{"formula": "the reaction BH3* → BH2* + H* on Ru(0001) precovered with 3.1 Me-amd per nm²", "case": "1.59 nm² cell, Me-amd: N,N'-dimethylacetamidinate", "xc": "rev-vdW-DF2", "remark": "this method missed its lab check on clean surfaces' barriers; the clean surface's cell may differ in width", "TS energy shift, covered minus clean surface, gas-referenced [eV]": 0.23}
{"formula": "low quartz (silicon(IV) oxide)", "case": "Sn(Si)-S(O) pair, charge +1, spin 1/2, about C1 symmetry, nucleus: Sn with 3 O at 1.88 to 1.91 Å and 1 S at 2.45 Å, part of the defect, 2.45 Å from the atom with the most spin", "xc": "PBEsol on HSE06 geometries", "remark": "the isotropic part lacks core polarization", "Fermi contact term of the ¹¹⁹Sn hyperfine interaction [MHz]": 181, "axial component b of the tin-119 hyperfine tensor (A∥ = A_iso + 2b) [MHz]": 7.96}
{"formula": "HfO2", "sg": "Pca21", "case": "C on O's site next to Sr on Hf's site, in its lowest form at each charge", "xc": "HSE06", "remark": "a charge isn't stable at this strain; not checked against measurements", "hydrostatic strain-induced shift in formation energy for charge state q = 0 at ΔV/V = +1.5% [meV]": -290, "strain-induced shift in formation energy under +2% in-plane biaxial strain on (001), charge state q = 0 [meV]": -329, "formation energy relative to the unstrained crystal at +1% strain under [100] uniaxial stress, defect charge 0 [meV]": -40}
{"formula": "diamond (carbon)", "case": "vanadium substitutional, charge -1, spin 1, about Td symmetry, nucleus: C with 4 C at 1.53 to 1.55 Å, 4.38 Å from the atom with the most spin, mean of 12 alike", "xc": "r2SCAN on HSE06 geometries", "integrated spin magnetization in the atom's Voronoi volume [electrons]": 0.001}
{"formula": "Ir in place of one Si atom 3.3 Å below the Ni/Si-terminated NiSi(010) surface", "case": "axes b < a < c", "xc": "rev-vdW-DF2", "vertical offset of Ir above the highest atoms of the clean substrate [angstrom]": -2.94, "off-centre displacement of the iridium atom [angstrom]": 0.66, "nearest-neighbor Ir–Si distance [angstrom]": 2.39, "nearest-neighbor Ir–Ni distance [angstrom]": 2.55, "atoms-in-molecules (AIM) charge of iridium [e]": -0.89, "maximum displacement of the host atoms [angstrom]": 0.96}
{"formula": "a-In–Ga–Zn–O with cation ratio In:Ga:Zn = 1:3:6", "case": "O atom (bonded to 1 Ga and 3 Zn; 3.67 Å from the defect) at an O vacancy (charge +2; the missing O was bonded to 1 In and 3 Zn; nearest metals Zn at 2.2 Å, Zn at 2.2 Å, Zn at 2.3 Å, In at 2.4 Å and Zn at 3.0 Å)", "xc": "r2SCAN", "remark": "such values missed their lab check; a learned potential made the glass; includes a lasting rearrangement of the glass", "nuclear quadrupole coupling constant C_Q of ¹⁷O [MHz]": -1.87, "quadrupolar asymmetry parameter ηQ": 0.29}
{"formula": "A-lanthanum sesquioxide", "case": "Ge(La) center, total spin moment of 1 μB in the 0 charge state and 0 μB in the -1 charge state, with a metastable structure in the 0 charge state", "xc": "HISS", "remark": "one charge is never the lowest (negative U); such values missed their lab check", "energy released on relaxing charge state 0 from the equilibrium geometry of charge state -1 to its own [eV]": 1.38, "SHR in charge state 0, from the geometry of charge state -1": 37, "effective phonon frequency ħΩ for charge state 0 in the 0/-1 configuration coordinate diagram [meV]": 33, "energy released on relaxing charge state -1 from the equilibrium geometry of charge state 0 to its own [eV]": 1.45, "SHR in charge state -1, from the geometry of charge state 0": 40, "effective phonon frequency ħΩ for charge state -1 in the 0/-1 configuration coordinate diagram [meV]": 33}
{"formula": "columbium", "sg": "No. 229", "case": "Nb_i at the pure screw dislocation, b = (1/2)⟨111⟩,, dislocation with b = 1/2⟨111⟩ lying along ⟨111⟩, defect–image distance 8.5 Å along the line", "xc": "PBEsol", "separation between the most favourable binding site and the centre of the dislocation core [angstrom]": 1.3, "ΔV/V (Voronoi) of its most favorable site in the clean core [%]": 2.2}
{"formula": "the reaction CH3CH2I* → C2H5* + I* on Mo(110) precovered with 2.7 CH2CHCH2 per nm²", "case": "1.12 nm² cell", "xc": "r2SCAN+rVV10//rev-vdW-DF2", "remark": "the same calculation in rev-vdW-DF2 missed its lab check on clean surfaces' barriers; any barrier to entering the layer is left out", "apparent activation barrier, referenced to the gas-phase reactant [eV]": -1.04}
{"formula": "interstitial O near the interface of amorphous HfO2 on monolayer WS2", "case": "3.7 Å into the amorphous HfO2 from interface 2, bonded to 2 Hf at charge 0, bonded to 4 Hf at charge -2", "xc": "TASK", "remark": "one site in one model; shallow levels aren't counted; includes a wider rearrangement of the stack; the defect moves or rebonds away from this site; its depth differs with its charge", "stable charge state with the Fermi level at the VBM of monolayer WS₂ [e]": 0.00, "most stable charge state for EF at the CBM of single-layer WS₂ [e]": -2}
{"formula": "gaseous Nb(N(CH3)2)(CH3)3Cl", "xc": "ωB97X-D3(BJ)", "permanent dipole moment [D]": 4.17}
{"formula": "loss of one CH₃CH(CH₂)CH₃ ligand from adsorbed Al(CH₃CH(CH₂)CH₃)3 to give adsorbed Al(CH₃CH(CH₂)CH₃)2 and adsorbed CH₃CH(CH₂)CH₃ on Al/Sc-terminated Al₃Sc(111) carrying 3.4 N(CH₃)₂ per nm²", "case": "cell cross-section 2.03 nm^2", "xc": "harmonic transition-state theory on r2SCAN+rVV10//rev-vdW-DF2", "remark": "the same calculation in rev-vdW-DF2 missed its lab check on clean surfaces' barriers; the layer rearranges into a higher form than its reference, and a lower one may exist; the barrier may be far too high, as the top wasn't joined to the reactant; getting through the layer probably has a higher barrier; no saddle, as the path falls straight to the products; may be too fast, as any rise to the separated fragments isn't counted", "lg(k_fwd/s⁻¹) at 200 °C": 5.8, "lg(k_fwd/s⁻¹) at 300 °C": 6.6, "lg(k_fwd/s⁻¹) at 400 °C": 7.1, "log10 of the reactive uptake coefficient at 300 °C, excluding site blocking by the layer": -7.9}
{"formula": "5-coordinated surface site of GaF₃ (01-12)", "case": "top Ga atom (originally bonded to 5 F) carrying 2 CF3COO (the surface has 2 F fewer), 2.01 nm^2 surface supercell", "xc": "r2SCAN+rVV10", "remark": "a state may be metastable", "q_Bader(Ga) [e]": 2.20, "overall QTAIM (Bader) charge of the ligands [e]": -1.32, "displacement of the Ga atom away from the surface [angstrom]": 0.23, "shortest bond length between the Ga atom and the surface [angstrom]": 1.86, "number of bonds anchoring the gallium atom to the surface that remain": 4}
{"formula": "bare Ag(111) surface", "case": "ordered monolayer of the phosphonic acid C12H24F3O3P (R-PO(OH)2 → RPO3H* + ½ H2, R = 12,12,12-trifluorododecyl), 3.47 molecules/nm², 1 per cell", "xc": "r2SCAN+rVV10 on rev-vdW-DF2 geometries", "remark": "not checked against measurements", "energy change per molecule on reaction of the gas with the uncoated surface (negative if energy is released) [eV]": -2.31, "work function of the surface without the monolayer [eV]": 4.56}
{"formula": "Pd₂Al₃", "sg": "No. 164", "case": "V(Al)-Nᵢ pair, vacancy on the 2d Al site, in a hole beside the vacant site", "xc": "r2SCAN", "remark": "another form may be the real one; only metastable, as the same atoms are lower as a pair; another form has nearly the same energy", "point-defect relaxation volume from a 180-site supercell calculation [Å^3]": 3.4, "distance from the point-defect atom to the closest aluminum atom [angstrom]": 1.87, "d(N–vac) [angstrom]": 2.07, "QTAIM charge of the N defect atom [e]": -2.10}
{"formula": "amorphous ternary oxide containing indium and gallium in a mole ratio of 1 to 2", "case": "Ga atom (neighbours O at 1.85, 1.85, 1.87 and 1.90 Å; nearest metal In at 2.97 Å; 3.08 Å from the defect) at an O vacancy holding one H (charge 0; as H on metal; the missing O was bonded to 3 Ga; nearest metals Ga at 1.6 Å, Ga at 2.2 Å, Ga at 2.6 Å, Ga at 2.8 Å and Ga at 3.1 Å)", "xc": "HSE06 on r2SCAN geometries", "remark": "not checked against measurements; a learned potential made the glass; this method's Ga and In couplings were 30 to 70% too small in two measured radicals; the isotropic part lacks core polarization; this form is never the stable one in HSE06", "isotropic component of the ⁶⁹Ga hyperfine coupling tensor [MHz]": 16.7, "principal ⁶⁹Ga hyperfine coupling constant of smallest magnitude [MHz]": 15.5, "⁶⁹Ga HFC tensor principal value of intermediate magnitude [MHz]": 15.8, "⁶⁹Ga hyperfine principal value (largest in magnitude) [MHz]": 18.7}
{"formula": "product complex of the gas-phase protolysis MgCp2 + HCOOH → Mg(HCOO)Cp + CpH", "case": "in the singlet electronic state", "xc": "PW6B95-D3(BJ)//ωB97X-D3(BJ)", "remark": "not checked against measurements", "enthalpy at 298 K with respect to the infinitely separated reactants [kJ/mol]": -97.6}
{"formula": "a shorted capacitor of polar (Pca21) Hf0.5Zr0.5O2 (111) between Ir(111) electrodes", "case": "6 cation planes thick, ordered alloy, fcc Ir strained to fit the film, abrupt single-domain model, polarization counted from cubic fluorite, with 1/2 O removed and 1/2 F added for each outermost cation at its top interface, polarized away from the top interface", "xc": "TASK on r2SCAN+rVV10 geometries", "remark": "not checked against measurements", "top-contact Schottky barrier for electrons minus that of the stoichiometric contact [eV]": -0.36}
{"formula": "BAs:Se (F-43m, [Se] = 1.1×10²¹ cm⁻³, 3.12% of the As sublattice)", "case": "periodic dopants in charge state q = 0, undoped lattice parameters from r2SCAN, w/o SOC", "xc": "LAK on r2SCAN geometries", "remark": "the same calculation in HSE06 missed its lab check", "m*e,opt of the undoped host in the RBA at matched carrier density [m0]": 0.376, "bare plasma energy for the same number of electrons in the rigid bands of the undoped host [eV]": 2.04}
{"formula": "substitutional Bi on the Zr site in amorphous Ni₅₀Zr₅₀", "case": "site-averaged", "xc": "r2SCAN", "remark": "not checked against measurements; a learned potential made the glass; only 2 sites gave a value", "substitution energy with bulk Bi and bulk Zr as reference states [eV]": 0.24}
{"formula": "an O vacancy with added 2 F near the interface of amorphous HfO2 on amorphous InGa3Zn2O8", "case": "2.0 Å into the amorphous HfO2 from interface 1", "xc": "HSE06", "remark": "one site in one model; includes a wider rearrangement of the stack; a lower state of another sort isn't counted; a lower structure may be missing; not checked against measurements", "binding energy relative to 2 separated F interstitials 4.0 Å deep in amorphous HfO₂ (positive for binding), with the Fermi level at the a-InGa₃Zn₂O₈ VBM [eV]": 3.74, "binding energy (positive if bound) relative to 2 separate atoms of interstitial F 4.0 Å into the amorphous HfO₂, Fermi level at mid-gap of amorphous InGa₃Zn₂O₈ [eV]": 0.88}
{"formula": "beta-gallium sesquioxide", "sg": "No. 12", "case": "Mg(Ga)-C(O) pair, charge 0, spin 1/2, on the O site with 3 Ga at a mean 1.91 Å and the Ga site with 6 O at a mean 2.00 Å, about C1 symmetry, nucleus: O with 3 Ga at 1.84 to 1.91 Å, 2.94 Å from the atom with the most spin", "xc": "r2SCAN on HSE06 geometries", "remark": "in a test radical the isotropic part was over 25% off the all-electron value", "a_iso(¹⁷O) [MHz]": -22.0, "anisotropic part b of the ¹⁷O hyperfine interaction (A∥ = a_iso + 2b) [MHz]": -4.60}
{"formula": "dipalladium silicide", "sg": "No. 189", "case": "Clᵢ diffusion, fastest direction, weakly anisotropic, Cl kicking out Pd, 1 bar HCl / 1 bar H₂, dilute-solution limit without compound formation", "xc": "r2SCAN+rVV10 + harmonic transition-state theory on rescaled r2SCAN geometries and vibrations", "remark": "not checked against measurements; the whole cell distorts at a saddle, so it may depend much on the cell's size; the small cell strains the saddle, raising its energy; the barrier within one plane is at rougher settings; one hop wasn't confirmed by a DFT saddle, so a barrier may be higher; a lower path may have been missed", "log10 permeability in atoms/(m·s) at 100 °C": -54.7, "log10 permeability in atoms/(m·s) at 400 °C": -22.5, "log10 permeability in atoms/(m·s) at 800 °C": -7.4}
{"formula": "a-In–Ga–Zn–O with cation ratio In:Ga:Zn = 4:1:1", "case": "Zn atom (bonded to 3 O; to 4 O without the defect; 2.49 Å from the defect) at an O vacancy (charge 0; the missing O was bonded to 3 In and 1 Zn; nearest metals In at 1.9 Å, In at 2.2 Å, Zn at 2.5 Å, In at 2.6 Å and Ga at 3.2 Å)", "xc": "HSE06 on r2SCAN geometries", "remark": "such values missed their lab check; a learned potential made the glass", "⁶⁷Zn NMR quadrupolar coupling parameter C_Q [MHz]": 54.1}
{"formula": "hydroxylated (-111) surface of monoclinic ZrO₂ (2.3 terminal OH/nm², 2.3 bridging OH/nm², 2.3 H₂O/nm²)", "case": "C atom (in C9H24HfN3; bonded to 2 H, N and C; one of 3 alike) of the adsorbed product of the step O-H* + Hf(NEtMe)4 → O-Hf(NEtMe)3* + HNEtMe, adsorbed at a surface density of 0.75 × 10¹⁴ per cm²", "xc": "r2SCAN+rVV10", "remark": "the product may have lower forms", "C-H bond length (min) [angstrom]": 1.09, "longest C-H bond distance [angstrom]": 1.10, "bonded C–N distance [angstrom]": 1.46, "C–C bond length [angstrom]": 1.53, "z − z(top heavy atom of the adsorbate-free surface) [angstrom]": 2.8}
{"formula": "the Σ11 (113)[1-10] symmetric tilt grain boundary in fluorite NiSi2", "case": "pulled along its normal at 0 K with the lateral lattice held, 42-site bicrystal 3.8 Å across at its narrowest with boundaries 12 Å apart", "xc": "r2SCAN", "remark": "not checked against measurements", "Δσ_ideal/σ_ideal,bulk with the bulk reference loaded the same way in its primitive cell [%]": -23.2}
{"formula": "Cl-doped amorphous In-Zn-O (one Cl_O, In:Zn = 1:3)", "case": "O site, d(O–Zn) = 1.98, 2.03, 2.04 Å and d(O–In) = 2.06 Å in the defect-free cell", "xc": "r2SCAN", "remark": "a learned potential made the glass; not checked against measurements; one site in one model", "Fermi level, counted upwards from the conduction band minimum, at which the ion takes two electrons and parts into a neutral O vacancy and a distant ion (charge +1) [eV]": 0.71}
{"formula": "diamond cubic elemental silicon", "case": "In(Si)-Al(Si) pair, net magnetization 0 μB (q = 0), 1 μB (q = -1)", "xc": "DD-r2SCAN", "remark": "such values missed their lab check", "photoluminescence linewidth at 0 K for recombination of a conduction-band electron with the defect in charge state 0 [eV]": 0.17, "free-to-bound emission linewidth at 0 K (hole capture in charge state -1) [eV]": 0.13}
{"formula": "the aqueous cleavage of the Si-N bond of SiF3-NHSi(NH2)3 (a cluster model of silicon nitride) by OH⁻", "case": "3 further explicit waters, etchant at 1 mol/L, associative path", "xc": "ωB97M-V/SMD//B3LYP-D4", "remark": "this method missed its lab check; the change with temperature is unreliable; ωB97M-V's Si-N barriers are far below those from measured etch rates", "ΔG‡ at 80 °C (maximum rise in G from the reactants or any prior minimum) [kJ/mol]": 65.0, "decadic logarithm of the Eyring–Polanyi rate per bond in s⁻¹ at 80 °C with etchant at 1 mol dm⁻³": 3.3}
{"formula": "neutral Mo–O bond hydrolysis in MoO₂(OH)–OMoO₂OH (MoO₃ cluster model) in water", "case": "6 extra explicit H2O, pure water, hydrolysis reaction", "xc": "r2SCAN-D4/SMD//B3LYP-D4", "remark": "this method missed its lab check; the change with temperature is unreliable; the metal has fewer neighbors than in many solids, so may react far more easily than its film; the metal may hold too few waters; ωB97M-V's barriers on metals are below measured ones; forms with a further bridge, which can be much lower, were left out", "log10 of the Eyring rate constant per bond (s⁻¹) in pure water at 80 °C": 5.1, "log10 of the Eyring rate constant per bond (s⁻¹) in pure water at 160 °C": 6.4}
{"formula": "wurtzite aluminium nitride", "case": "Li(Al) center, charge 0, spin 1, about Cs symmetry, nucleus: Al with 4 N at 1.87 to 1.91 Å, 1.89 Å from the atom with the most spin, mean of 2 alike", "xc": "PBEsol on HSE06 geometries", "aluminum-27 nuclear quadrupole coupling eQV_zz/h [MHz]": 4.84, "integrated spin magnetization in the atom's Voronoi volume [electrons]": 0.000}
{"formula": "post-reaction complex for the gas-phase ligand metathesis Co(CH₂CHCH₂)(CO)₃ + Al(C₂H₅)₃ → Co(C₂H₅)(CO)₃ + Al(CH₂CHCH₂)(C₂H₅)₂", "case": "in the singlet electronic state", "xc": "PBE0-D3(BJ)//ωB97X-D3(BJ)", "remark": "not checked against measurements", "enthalpy at 298 K with respect to the infinitely separated reactants [kJ/mol]": 19.7}